Computed values

Crystal & Symmetry & Method & net spin moment [Bohr magnetons per atom] \\
\hline
RbNaUCl$_{6}$ & P$\bar{3}$1c & r2SCAN+U & 0.22 \\
triclinic FeVO$_{4}$ & P$\bar{1}$ & r2SCAN+U & 0.00 \\
Hf$_{4}$FePd & P4/mcc & r2SCAN & 0.00 \\
Cr$_{9}$FeB$_{6}$ & I4/m & r2SCAN & 0.00 \\
TaVB$_{4}$ & Immm & r2SCAN & 0.00 \\
Rb2VO(P2O7) & Pnma & r2SCAN+U & 0.08 \\
MnRu$_{3}$ & Pmmn & r2SCAN & 0.00 \\
MnNbS4 & P2/m & r2SCAN+rVV10 & 0.62 \\
Zr2TiAgN & P4/mmm & r2SCAN & 0.00 \\
K$_{3}$NaRh$_{2}$O$_{6}$ & C2/m & r2SCAN & 0.00 \\
Eu$_{2}$BiH & P4/nmm & r2SCAN+rVV10 & 3.50 \\
Pb$_{2}$CoTeO$_{6}$ & P$\bar{1}$ & r2SCAN+U & 0.00 \\
Sc$_{5}$TiCo$_{6}$ & Cmmm & r2SCAN & 0.15 \\
CoPd6Cu5 & Immm & r2SCAN & 0.24 \\
BaCu$_{2}$(PO$_{4}$)$_{2}$ & P$\bar{1}$ & r2SCAN & 0.00 \\
Ni$_{7}$Pd & P$\bar{6}$m2 & r2SCAN & 0.68 \\